r2SCAN+rVV10 gives a surface Hf atom (bonded to 6 O, and to Cl of the adsorbate; 1.4 Å below the adsorbate-free surface's top heavy atom) beside intact adsorbed NbCl5 on non-crystalline HfO<sub>2</sub> carrying 6.7 OH per nm² of surface (coverage 0.84 × 10¹⁴ cm⁻²) (remark: one small patch, and a learned potential made the glass; a bond of the surface opens) a shortest bond length Hf-O of 2.02 Å, a longest bond length Hf-O of 2.28 Å and a bond length Hf-Cl (to the adsorbate) of 2.63 Å.